Computed values

ordered Hf0.5Zr0.5O2 in Pc, H interstitial defect paired with Ta substituting for Hf (H_i–Ta_Hf), total spin moment of 0 μB in the +2 charge state and 1 μB in the +1 charge state
functional: DFT (r2SCAN)
remark: one charge is never the lowest (negative U); the pair isn't bound at some charges; this method missed its lab check
double donor level (+/2+) above Ev: 3.74 eV
double donor level (+/2+) below Ec: 0.72 eV

Ge at the Σ9 (221)[1-10] symmetric tilt grain boundary in bcc Mo, one solute atom per 0.89 nm²
functional: DFT (PBEsol)
remark: only its sign in r2SCAN was checked against measurements
ΔW_sep per solute atom (Rice-Wang), solute at the most stable site of either fracture surface, negative for embrittlement: -0.97 eV

bare Au(111), ordered monolayer of the phosphonic acid C18H39O3P (R-PO(OH)2 → RPO3* + H2, R = octadecyl), 3.43 molecules per nm², 1 per cell
functional: optB88-vdW on rev-vdW-DF2 geometries
remark: not checked against measurements; without the herringbone reconstruction
energy change per molecule on reaction of the gas with the uncoated surface (negative if energy is released): -0.81 eV

amorphous In-Ga-Zn oxide (In:Ga:Zn = 4:1:1), In atom (neighbours O at 2.07, 2.14, 2.19, 2.25, 2.29, 2.37 and 2.55 Å; nearest metal In at 3.02 Å), defect-free, quenched sample 7
functional: DFT (r2SCAN)
remark: not checked against measurements; a learned potential made the glass
initial-state In 1s core-level binding energy shift relative to the In average in the defect-free film: -0.11 eV

diamond cubic Si, Si self-interstitial paired with a substitutional Au dopant (Si_i–Au_Si), overall spin moment 1 μB when the defect charge is 0, 0 μB when it is -1, metastable arrangement when it is 0
functional: DD-r2SCAN
remark: it has rearranged away from the named sites; one charge is never the lowest (negative U); such values missed their lab check
energy released on relaxing charge state 0 from the equilibrium geometry of charge state -1 to its own: 0.32 eV
energy released on relaxing charge state -1 from the equilibrium geometry of charge state 0 to its own: 0.41 eV

amorphous In-Ga-Zn oxide (In:Ga:Zn = 3:2:1), Ga atom (bonded to 4 O; 3.23 Å from the defect) at interstitial H (charge -1; as H on metal; nearest metals Ga at 1.6 Å, Zn at 1.8 Å, Ga at 2.9 Å, Ga at 3.2 Å and In at 3.4 Å)
functional: HSE06 on r2SCAN geometries
remark: such values missed their lab check; a learned potential made the glass; usually not the lowest form at this charge
NQCC C_Q for Ga-71: -22.3 MHz

amorphous In-Ga-Zn-O (In:Ga:Zn = 1:3:6), Zn atom (bonded to 4 O; 3.84 Å from the defect) at an O vacancy (charge +2; the missing O was bonded to 1 Ga and 2 Zn; nearest metals Zn at 2.3 Å, Zn at 2.4 Å, Zn at 2.9 Å, Ga at 3.0 Å and Ga at 3.1 Å)
functional: DFT (r2SCAN)
remark: not checked against measurements; a learned potential made the glass; includes a lasting rearrangement of the glass; without the cell's charged background, about 0.2 eV higher per unit of positive charge; with the core hole its sign may differ
initial-state Zn 1s core-level binding energy shift relative to the Zn average in the defect-free film: 0.03 eV
Zn 1s BE shift (initial state only, same atom, defective minus pristine): 0.06 eV

first transition state in the aqueous cleavage of the Si-O bond of SiH(CH3)2-OSiH3 (a cluster model of a silylated oxide or low-k film) by HF2⁻, 3 further explicit waters, etchant at 1 mol/L, associative path; at this point: Si-F forms
functional: ωB97M-V/SMD//B3LYP-D4
Wiberg bond order (WBO) of the silicon–oxygen bond to the leaving group: 0.58
IAO partial charge of the central Si: 1.37 e
IAO partial charge of the leaving oxygen atom: -0.97 e
bond order (Wiberg) of the nascent Si–F bond: 0.12